First-principles data

[r²SCAN+rVV10] DyCrB₄ [Pbam, #55]: rigidity modulus = 218 GPa, elastic modulus = 486 GPa